| Crystal | Symmetry | System | Functional | Remark | Work function φ [eV] | observed |
|---|---|---|---|---|---|---|
| Bi2Sb2SeTe5 | - | As substituting for Te (next to 1 Bi and 2 Sb) in a sheet, 20% As | SCAN | doubtful | 5.18 | - |
| NiRuSi2 | - | (110) slab, about 8 Å thick, with Co for the outermost Ru | DFT (PBEsol) | - | 4.99 | - |
| lithium arsenide | Pm-3m | (111) surface plane, 11.4 Å film | RPBE | - | 3.68 | - |
| β-molybdenum disilicide | - | (0001) surface plane, 10.9 Å film | DFT (PBE) | - | 4.19 | MoSi2 (I4/mmm): work function 4.73 eV |
| CuAuTe | Cmcm | (010) surface, 8.9 Å film | DFT-LDA | - | 4.33 | - |
| Au2CuSn3 | P-3m1 | (10-10) surface plane, 7.4 Å film | DFT (PBEsol) | - | 4.28 | - |
| orthorhombic iron tetraboride | - | (010) surface plane, 10.5 Å film | DFT (r2SCAN) | - | 5.86 | - |
| Si4TaW | Cmmm | (010) surface plane, 8.0 Å film | DFT (PBE) | - | 4.24 | - |